First-principles data

Crystal & Symmetry & Case & Theory & Remark & Result \\
\hline
Ge4Se3S & P-1 & point defect Cr(i), ordered alloy & HSE & a lower state may be missing; this method missed its lab check on levels & E_ZPL (electron capture, initial charge +2) 0.79 eV \\
iPrCpH adsorbed on α-cristobalite SiO2(101) with 4.9 single silanols per nm² & - & non-dissociative adsorption, θ = 0.61 nm⁻² & r2SCAN+rVV10 & - & slab deformation energy 0.14 eV; adsorbate strain energy (distortion/interaction analysis) 0.01 eV; interaction energy between the distorted adsorbate and distorted surface -0.93 eV; E_c^nl contribution to E_ads -0.37 eV \\
gas-phase dissociation SiH3(iPr)⁺ → SiH2(iPr) + H⁺ & - & - & ωB97M-V//ωB97X-D3(BJ) & not checked against measurements & ΔE of dissociation at 0 K 8.14 eV \\
gaseous SbH2Ph⁻ & - & doublet, anion of: dihydrido(phenyl)antimony & ωB97X-D3(BJ) & the ion is at best metastable & charge on the Sb atom from Hirshfeld population analysis (HPA) -0.23 e; minimum Hirshfeld atomic charge among terminal H atoms on the central Sb -0.18 e; most positive charge from Hirshfeld population analysis for a terminal hydrogen attached to the antimony centre -0.11 e; Hirshfeld charge on the phenyl ligand -0.48 e; Hirshfeld spin on Sb 0.57; min. Hirshfeld spin pop. per terminal H on central Sb 0.03 \\